Within PBEsol on rescaled r2SCAN geometries, a free-standing 2.2 nm thick (100) film of TaN [Fm-3m] (10 atomic layers, 300 K, current along [001]) (remark: not checked against measurements) is found to have a Sharvin conductance per unit width of 27.2 G₀/nm, a ballistic Landauer conductance per cross-sectional area G/A of 0.963 ×10¹⁵ S/m², a ballistic conductance per unit area relative to bulk of 0.642 and a σ/σ_bulk (same constant τ) of 0.461.
Within DD-PBE0 on HSE06 geometries, Ta replacing Zr next to La replacing Zr in m-ZrO2 (charge -1, spin 1/2, about C1 symmetry, nucleus: Zr with 7 O at 2.05 to 2.27 Å, 3.41 Å from the atom with the most spin) is found to have a net spin within the atom's Voronoi cell of 0.013 electrons.
Within RPBE, NbN [Fm-3m] (in tension along [221], other stresses relaxed) (remark: not checked against measurements; in r2SCAN the structure is unstable, or nearly so, even before it's strained; the functionals may not fail in the same way; earlier instabilities weren't tested) is found to have an engineering tensile strain at peak stress of 8.8 %.
Within LAK on r2SCAN geometries, an In atom (bonded to 5 O and 1 H; to 5 O without the defect; 1.85 Å from the defect) at interstitial H (charge -1; as H on metal; nearest metals Zn at 1.8 Å, In at 1.8 Å, In at 2.7 Å, Zn at 3.3 Å and Zn at 3.3 Å) in amorphous In-Ga-Zn oxide (In:Ga:Zn = 3:2:1) (remark: such values missed their lab check, which had only other elements; a learned potential made the glass; usually not the lowest form at this charge) is found to have a QCC C_Q for In-115 of -293 MHz.
gaseous AsHF2 (name: difluoroarsine) was studied in G0W0@ωB97X-D3(BJ)//ωB97X-D3(BJ), where its binding energy of occupied level 1 counted down from the HOMO, degenerate levels counted once equals 11.4 eV, its binding energy of occupied level 2 counted down from the HOMO, degenerate levels counted once equals 14.6 eV, its binding energy of occupied level 3 counted down from the HOMO, degenerate levels counted once equals 14.9 eV, its binding energy of occupied level 4 counted down from the HOMO, degenerate levels counted once equals 15.4 eV, its binding energy of occupied level 5 counted down from the HOMO, degenerate levels counted once equals 16.2 eV and its binding energy of occupied level 6 counted down from the HOMO, degenerate levels counted once equals 16.8 eV.
Within r2SCAN+rVV10//rev-vdW-DF2, I abstraction from adsorbed SiIN(C(CH3)(NCH(CH3)2))(CH(CH3)2) to give adsorbed SiN(C(CH3)(NCH(CH3)2))(CH(CH3)2) and adsorbed I on the Ni/Si-terminated NiSi(010) surface (axes b < a < c) (remark: not checked against measurements; the surface itself rearranges) is found to have a reaction energy at infinite separation of the adsorbed species of -0.75 eV.
Within r2SCAN, Cu substituting for Ge at the 90° Shockley partial in cubic Ge [#227] (Burgers vector 1/6⟨112⟩, line along ⟨110⟩, glide plane (111), core structure: glide set, with the single-period reconstruction, one defect per 16.1 Å of line) (remark: not checked against measurements) is found to have a bulk defect level (0/-1) above Ev of 0.06 eV and a bulk defect level (-1/-2) above Ev of 0.25 eV.
Within r2SCAN+rVV10, a Na adatom on bare GaN(10-10) (remark: may depend on the cell and k-mesh) is found to have a nearest N neighbor distance in the transition-state geometry of the most favorable hop of 2.44 Å, an adatom height at the transition state of the easiest hop, relative to the clean surface's outermost atom of 1.82 Å, a Bader charge at the saddle point of the lowest-barrier hop of 0.84 e and an absolute Hirshfeld spin moment of the adatom at the saddle point of the easiest hop of 0.11 Bohr magnetons.